* Ba₂Y₂AgAuSe₂Te₄ (Amm2, orthorhombic): DFT-HSE06 calculated E_gap 1.49 eV
* ordered Ba₀.₈Sr₀.₂Te (R-3m, rhombohedral): B3PW91 (remark: doubtful: the k-mesh, or the interpolation on it, may be too coarse) calculated E_gap 2.74 eV